Computed values

B2GP-PLYP-D3(BJ)//ωB97X-D3(BJ) predicts that the gas-phase dissociative ionization e⁻ + RhCp(CO)(py) → RhCp(py) + CO⁺ + 2 e⁻ (py: pyridine) (remark: not checked against measurements) has an Eth (thermochemical, 0 K) of 15.39 eV.
CCSD(T)//ωB97X-D3(BJ) predicts that the gas-phase ion-pair formation e⁻ + AlEt3 → AlEt2⁺ + C2H5⁻ + e⁻ (remark: not checked against measurements) has an Eth (thermochemical, 0 K) of 9.58 eV.
CCSD(T)//ωB97X-D3(BJ) gives the gas-phase DEA reaction Mo(O)H + e⁻ → MoH⁻ + O (remark: not checked against measurements; some of this molecule's thresholds have a large triples correction; a ground state's spin is unsure; spin-contaminated) an Eth (thermochemical, 0 K) of 5.41 eV.
r2SCAN-D4//ωB97X-D3(BJ) gives the gas-phase ion-pair formation e⁻ + AlMe(NMe3) → Al(NMe3)⁺ + CH3⁻ + e⁻ (remark: not checked against measurements) an Eth (thermochemical, 0 K) of 7.64 eV.
PBE0-D3(BJ)//ωB97X-D3(BJ) predicts that the gas-phase dissociative ionization e⁻ + GaBr3(OMe2) → GaBr2(OMe2) + Br⁺ + 2 e⁻ (remark: not checked against measurements) has an Eth (thermochemical, 0 K) of 15.47 eV.
r2SCAN-D4//ωB97X-D3(BJ) gives the gas-phase ion-pair formation e⁻ + SiHFI2 → SiFI2⁺ + H⁻ + e⁻ (remark: not checked against measurements) an Eth (thermochemical, 0 K) of 10.50 eV.
CCSD(T)//ωB97X-D3(BJ) gives gas-phase formation of the bare Zn⁺ ion via e⁻ + Zn(NCO) → Zn⁺ + NCO + 2e⁻ (remark: not checked against measurements) an Eth (thermochemical, 0 K) of 11.40 eV.
PBE0-D3(BJ)//ωB97X-D3(BJ) gives the gas-phase dissociative ionization e⁻ + AlCl2(NSi2H6) → AlCl2⁺ + NSi2H6 + 2 e⁻ (remark: not checked against measurements) an Eth (thermochemical, 0 K) of 12.52 eV.
r2SCAN-D4//ωB97X-D3(BJ) gives electron-impact fragmentation of free [AlBr3]2 into the AlBr3⁺ cation and the AlBr3⁻ anion (remark: not checked against measurements) an Eth (thermochemical, 0 K) of 9.78 eV.
r2SCAN-D4//ωB97X-D3(BJ) predicts that the gas-phase DEA reaction VCl3(SH) + e⁻ → VCl2(SH)⁻ + Cl (remark: not checked against measurements) has an Eth (thermochemical, 0 K) of 1.22 eV.
r2SCAN-D4//ωB97X-D3(BJ) gives the gas-phase ion-pair formation e⁻ + SbHBr2 → SbBr2⁺ + H⁻ + e⁻ (remark: not checked against measurements) an Eth (thermochemical, 0 K) of 9.90 eV.
ωB97M-V//ωB97X-D3(BJ) gives the gas-phase DEA reaction SF2Cl + e⁻ → SFCl⁻ + F (remark: not checked against measurements) an Eth (thermochemical, 0 K) of 0.36 eV.
r2SCAN-D4//ωB97X-D3(BJ) predicts that the gas-phase dissociative electron attachment e⁻ + AlMe2(StBu) → AlMe(StBu)⁻ + CH3 (remark: not checked against measurements) has an Eth (thermochemical, 0 K) of 1.95 eV.
PBE0-D3(BJ)//ωB97X-D3(BJ) predicts that dissociative ionization of gaseous GaCl2(OCH2CF3) by electron impact to give rearranged GaCl(OCH2CF3)⁺, neutral Cl and 2 outgoing electrons (remark: not checked against measurements) has an Eth (thermochemical, 0 K) of 11.76 eV.
B2GP-PLYP-D3(BJ)//ωB97X-D3(BJ) predicts that the gas-phase dissociative ionization e⁻ + Ta(O)Me3 → TaMe3 + O⁺ + 2 e⁻ (remark: not checked against measurements; a ground state's spin is unsure) has an Eth (thermochemical, 0 K) of 22.49 eV.
B2GP-PLYP-D3(BJ)//ωB97X-D3(BJ) predicts that the gas-phase dissociative ionization e⁻ + HfCp2Br2 → HfCpBr2⁺ + Cp + 2 e⁻ (remark: not checked against measurements) has an Eth (thermochemical, 0 K) of 10.85 eV.